Simulation summary

Calculations on Al₂GaScN₄ (P4̄2m) with WC yield a theoretical band gap of 2.94 eV.

Calculations on PbAlO₃ (P3̄1m) with DFT (LDA) yield a formation energy of -2.15 eV/atom.

With HSEsol, we obtain for AlIrCoTa (Pmmm) (on the lattice of TaRuIrAl) a net magnetic moment of 0.42 μB/atom.

Calculations on Hf₄ON (Cmmm) with SevenNet-0 (machine-learned potential) (remark: without LO-TO splitting) yield a highest zone-center phonon frequency of 540 cm-1.